Formula, Symmetry, Case, Functional, Remark, Result
unsupported 9-cation-layer slab model of the rutile (P42/mnm) TiO₂ (001) surface, -, bare, LDA on r2SCAN+rVV10 geometries, not checked against measurements, specific surface energy (mean of both faces) 1.75 J/m2; absolute electrostatic potential energy difference between the vacuum regions on either side of the slab 0.00 eV
"slab model of the monoclinic HfO₂ (1̄11) surface (P21/c, free-standing, 5 cation layers)", -, with 4 × (O replaced by NH) on each face per 44 Å² cell, r2SCAN on r2SCAN+rVV10 geometries, not checked against measurements, "specific surface energy (mean of both faces, relative to the crystal and free NH3 and H2O at 0 K) 2.96 J/m2; relative energy (references: monoclinic P21/c bulk, free NH₃ and free H₂O, 0 K) 805.0 meV per cation; E(products) − E(reactants) per O replaced by NH when the bare slab reacts with NH₃ and liberates H₂O 1.154 eV"
free-standing (0001) film of 4 cation layers cut from layered hexagonal (P63/mmc) ZnO, -, "indexed on a 3.4 × 3.4 × 4.4 Å cell, bare", r2SCAN on r2SCAN+rVV10 geometries, not checked against measurements, specific surface energy (mean of both faces) 0.54 J/m2; energy relative to bulk wurtzite (P63mc) 288.7 meV per cation; energy of the crystal that it was cut from relative to the bulk wurtzite (P63mc) phase 118.4 meV per cation; absolute electrostatic potential energy difference between the vacuum regions on either side of the slab 0.00 eV
pentamolybdenum trisilicide (Mo₅Si₃), I4/mcm, "(100) slab, outer planes as cut: Si2/Mo2/Mo2Si2/Mo2 at depths of 0.0/0.9/1.6/2.4 Å, axes: 9.7 × 9.7 × 4.9 Å", r2SCAN+rVV10//rev-vdW-DF2, not checked against measurements, specific surface energy (at mid-range chemical potentials) 2.63 J/m2
"free-standing ZrO₂ slab (parent phase: antipolar orthorhombic Pbca, orientation: (210), cation layers: 8)", -, "indexed on a 10.1 × 5.3 × 5.1 Å cell, bare", one-shot HSE06 on r2SCAN+rVV10 orbitals and geometries, not checked against measurements, specific surface energy (mean of both faces) 1.51 J/m2; E − E(bulk monoclinic P21/c) 489.7 meV per cation; E_rel of the parent crystal (reference: bulk monoclinic P21/c) 54.5 meV per cation
free-standing rock-salt (Fm-3m) GaN(100) slab with 5 cation layers, -, bare, HSE06 on r2SCAN+rVV10 geometries, not checked against measurements, specific surface energy (mean of both faces) 1.02 J/m2; energy relative to bulk wurtzite (P63mc) 1194.9 meV per cation; energy of the crystal that it was cut from relative to the bulk wurtzite (P63mc) phase 967.8 meV per cation; absolute electrostatic potential energy difference between the vacuum regions on either side of the slab 0.01 eV
T-phase (P42/nmc) Hf₀.₅Zr₀.₅O₂ (101) film with 5 layers of metal ions and vacuum on both sides, -, "indexed on a 3.6 × 3.6 × 5.2 Å cell, Hf and Zr in alternate planes, with 3 H2O taken up on each face per 45 Å² cell", r2SCAN+rVV10, this method missed its lab check; it may have no barrier to the lower form; only metastable, "specific surface energy (mean of both faces, relative to the crystal and free H2O at 0 K) 0.05 J/m2; total-energy change on adsorption per H₂O added to the pristine slab (negative if stabilizing) -1.366 eV"
a free-standing (0001) film of 6 cation layers cut from hexagonal (P-3m1) La2O3, -, "indexed on a 3.9 × 3.9 × 6.1 Å cell, bare", HSE06 on r2SCAN+rVV10 geometries, not checked against measurements, specific surface energy (mean of both faces) 0.72 J/m2; energy relative to the bulk hexagonal (P-3m1) phase 201.5 meV per cation; absolute electrostatic potential energy difference between the vacuum regions on either side of the slab 0.00 eV